A (001) film of RhPt3In (about 8 Å thick ({110} on the underlying tetragonal axes), with Cd for the outermost In) was studied in GGA-PBEsol, where its DOS near EF (about ±0.2 eV) equals 1.165 states/eV per atom.
A (100) slab of LaRhNiGa2 (P4/nmm, tetragonal) (6.4 Å film) was studied in BEEF-vdW (remark: doubtful), where its DOS near EF (about ±0.2 eV) equals 0.742 states/eV per atom.
Within GGA-PBEsol, Mg5NiZn4 (P4/mmm) is found to have a DOS near EF (about ±0.2 eV) of 0.337 states/eV per atom.
Within r²SCAN, a (100)-oriented slab of CsK2Au2 (about 10 Å thick (on the ordered crystal's own axes)) is found to have a DOS near EF (about ±0.2 eV) of 0.490 states/eV per atom.
Within r²SCAN, a (10-10) slab of hexagonal close-packed tin (11.7 Å film) (remark: doubtful) is found to have a DOS near EF (about ±0.2 eV) of 0.494 states/eV per atom.
Within HSE, the (110) surface of VRuRhZn (F-43m) (8.4 Å film) is found to have a DOS near EF (about ±0.2 eV) of 0.479 states/eV per atom.
Within r²SCAN, a (11-20) film of BaAuSn (about 12 Å thick, with Si for the outermost Sn) is found to have a DOS near EF (about ±0.2 eV) of 0.601 states/eV per atom.
Within LDA (VWN), a (0001) slab of η-TiNi3 (18.5 Å film) is found to have a DOS near EF (about ±0.2 eV) of 0.401 states/eV per atom.
Within r²SCAN, a (110) slab of Fe4Pt5Ni (P4/mmm, tetragonal) (7.6 Å film) is found to have a DOS near EF (about ±0.2 eV) of 0.867 states/eV per atom, a spin polarization around the Fermi energy of -63.24 % and a largest on-site spin moment of 3.495 μB.
Within r2SCAN+SOC, HfZr3CN3 (P4mm, tetragonal) is found to have a DOS near EF (about ±0.2 eV) of 0.288 states/eV per atom.
SrMoNiP2 (I-4m2) was studied in HISS (remark: doubtful: a missing or small moment may come from starting with too little spin, or none), where its DOS near EF (about ±0.2 eV) equals 0.287 states/eV per atom.
Within HSE, Gd2Tl (P63/mmc, hexagonal) is found to have a DOS near EF (about ±0.2 eV) of 0.622 states/eV per atom, a spin polarization around the Fermi energy of 49.11 % and a largest on-site spin moment of 7.617 μB.
The (10-10) surface of ZrNi2Si (P63/mmc) (3.4 Å film) was studied in r2SCAN+rVV10, where its DOS near EF (about ±0.2 eV) equals 0.702 states/eV per atom.
Within GGA-PBEsol, a (010) slab of La2C2O (C2/c, monoclinic) (4.3 Å film) is found to have a DOS near EF (about ±0.2 eV) of 0.446 states/eV per atom.
Within GGA-PBEsol, the (101) surface of Ba4Sr4Ca5 (I4/m) (11.0 Å film) is found to have a DOS near EF (about ±0.2 eV) of 1.545 states/eV per atom.
An ultrathin sheet of tin ditelluride (SnTe2) (R-3m, rhombohedral) (1 layer) was studied in SCAN+rVV10, where its DOS near EF (about ±0.2 eV) equals 0.374 states/eV per atom.
MnFe2Ni3 (P4/mmm, tetragonal) was studied in LDA, where its DOS near EF (about ±0.2 eV) equals 1.122 states/eV per atom, its spin polarization around the Fermi energy equals 16.01 % and its largest on-site spin moment equals 2.399 μB.
Within HSE, RhCu2 (P-3m1, trigonal) is found to have a DOS near EF (about ±0.2 eV) of 0.497 states/eV per atom and an average electron speed at the Fermi level of 6.152 10⁵ m/s.
Within HISS, a (001) film of Co5Ni2 (about 11 Å thick ({210} on the underlying cubic axes), with Cu for the outermost Co) (remark: doubtful: the run may have ended in a false, metastable or unconverged electronic or spin state) is found to have a DOS near EF (about ±0.2 eV) of 0.181 states/eV per atom, a spin polarization around the Fermi energy of 15.24 % and a largest on-site spin moment of 2.251 μB.
BaLa2Pt (R-3m, rhombohedral) was studied in HSE, where its DOS near EF (about ±0.2 eV) equals 1.213 states/eV per atom and its average electron speed at the Fermi level equals 2.011 10⁵ m/s.
Nb8W (I4/mmm, tetragonal) was studied in GAM, where its DOS near EF (about ±0.2 eV) equals 1.333 states/eV per atom.
Mg2RhSi (P63/mmc, hexagonal) was studied in rev-vdW-DF2, where its DOS near EF (about ±0.2 eV) equals 0.193 states/eV per atom.
Within HSE, the (110) surface of RuPt4Pd (P4/mmm) (3.9 Å film) (remark: doubtful) is found to have a DOS near EF (about ±0.2 eV) of 0.641 states/eV per atom.
The (100) surface of TiV2Mn (Immm) (4.4 Å film) was studied in GGA-PBEsol (remark: doubtful), where its DOS near EF (about ±0.2 eV) equals 1.143 states/eV per atom, its spin polarization around the Fermi energy equals -5.95 % and its largest on-site spin moment equals 3.157 μB.
Within TM, a (001) slab of TaVB3 (Cmcm, orthorhombic) (9.1 Å film) is found to have a DOS near EF (about ±0.2 eV) of 0.301 states/eV per atom.
A (001)-oriented slab of Ba3Pd3Cu (about 15 Å thick (on the ordered crystal's own axes), with Au for the outermost Pd) was studied in GGA-PBEsol, where its DOS near EF (about ±0.2 eV) equals 0.633 states/eV per atom.
Within GGA-PBEsol, a (100) slab of LiVF4 (Cmmm, orthorhombic) (9.6 Å film) is found to have a DOS near EF (about ±0.2 eV) of 0.681 states/eV per atom, a spin polarization around the Fermi energy of 100 % and a largest on-site spin moment of 2.071 μB.
Within LDA, a (10-10) slab of Ta2Ni3Al (P63/mmc, hexagonal) (4.2 Å film) (remark: doubtful: the result may owe much to the strain of another method's geometry) is found to have a DOS near EF (about ±0.2 eV) of 1.178 states/eV per atom.
Within r2SCAN+SOC, a (11-20) slab of RuIrPd (P3m1, trigonal) (5.4 Å film) is found to have a DOS near EF (about ±0.2 eV) of 1.255 states/eV per atom.
AgCu7 (P4/mmm) was studied in BEEF-vdW, where its DOS near EF (about ±0.2 eV) equals 0.285 states/eV per atom.
A (110)-oriented slab of RuPdGa2 (about 9 Å thick, with Al for the outermost Ga) was studied in v2-sregTM, where its DOS near EF (about ±0.2 eV) equals 0.428 states/eV per atom.
ZrAu2 (I4/mmm, tetragonal) was studied in r²SCAN, where its DOS near EF (about ±0.2 eV) equals 0.547 states/eV per atom and its average electron speed at the Fermi level equals 2.582 10⁵ m/s.